Compound	Case	Theory	Remark	Defect level (0/-1) above E_V of germanium [eV]	Defect level (-1/-2) above E_V of germanium [eV]
three-coordinate N bonded to three Ge atoms in place of a dangling-bond Ge near the GeO2/Ge(001) boundary	1.4 Å deep in Ge, measured from interface 2	r2SCAN	one site in one model; a metastable level in HSE06; the same calculation in HSE06 missed its lab check	0.15	0.08